Relaxed structures from a DFT study of the gas-phase protolysis Hf(N(CH3)2)4 + HI → Hf(N(CH3)2)3I + HN(CH3)2

They can include metastable forms and fragments. Learned potentials proposed many of the starting structures.

The products' complex (8 C, 25 H, 1 Hf, 1 I and 4 N atoms, singlet), relaxed in ωB97X-D3(BJ):
39
pbc="F F F"
Hf 0.631 0.004 0.121
C -0.362 -2.322 1.609
H 0.742 -2.39 1.535
H -0.607 -2.247 2.687
H -0.768 -3.287 1.243
N -0.851 -1.188 0.851
C -2.275 -0.985 0.954
H -2.851 -1.844 0.552
H -2.599 -0.84 2.004
H -2.575 -0.089 0.387
C 0.551 -2.792 -1.734
H -0.227 -3.134 -1.039
H 1.536 -2.971 -1.285
H 0.467 -3.37 -2.671
N 0.367 -1.35 -1.966
C -0.939 -1.091 -2.591
H -1.079 -1.687 -3.511
H -1.039 -0.025 -2.824
H -1.726 -1.362 -1.874
C 0.41 0.818 3.202
H 1.209 0.552 3.923
H -0.085 1.732 3.592
H -0.334 0.009 3.205
N 0.927 1.024 1.869
C 1.867 2.129 1.817
H 2.768 1.938 2.432
H 2.213 2.299 0.783
H 1.406 3.073 2.172
C 0.602 1.973 -2.274
H 1.324 1.214 -2.618
H 1.16 2.928 -2.202
H -0.16 2.103 -3.07
N 0.019 1.599 -1.003
C -0.851 2.629 -0.47
H -1.23 2.336 0.521
H -1.724 2.81 -1.128
H -0.321 3.595 -0.351
I 3.293 -0.748 -0.257
H 1.106 -1.042 -2.592
